Simulation summary

According to DFT (r2SCAN), WAlO4 (Cmmm) (+0.75% uniaxial strain along [010]) has an a-axis lattice constant of 6.332 Å, a b of 6.685 Å, a lattice parameter c of 2.819 Å, a mass density of 7.649 g/cm^3, a nearest-neighbor distance averaged over all atoms of 1.900 Å and a shortest Al–neighbor distance in the first coordination shell of 1.890 Å. In experiments on unstrained WAlO4 (C2/m), the density is 7.69 g/cm³ (single crystal). At the DFT (PBEsol) level, tetragonal Yb$_{2}$Eu$_{2}$Bi$_{2}$O (I4/mmm) ((001) in-plane biaxial strain of +4.5%) shows an a-axis lattice constant of 4.871 Å, a lattice parameter c of 16.18 Å, a mass density of 9.377 g/cm^3, a nearest-neighbor distance averaged over all atoms of 2.717 Å, a shortest Bi–neighbor distance in the first coordination shell of 3.282 Å and a longest Bi bond length in the first coordination shell of 3.465 Å. According to DFT (r2SCAN), trigonal NiAgCu$_{2}$In$_{2}$ (P3m1) has an a-axis lattice constant of 4.413 Å, a lattice parameter c of 5.457 Å, a mass density of 9.443 g/cm^3 and a nearest-neighbor distance averaged over all atoms of 2.639 Å. According to DFT (r2SCAN), VFe5S8 (Pm) (at 5 GPa) has an a-axis lattice constant of 8.477 Å, a b of 3.189 Å, a lattice parameter c of 8.594 Å, a mass density of 4.773 g/cm^3, a nearest-neighbor distance averaged over all atoms of 2.189 Å and a shortest V–neighbor distance in the first coordination shell of 2.188 Å.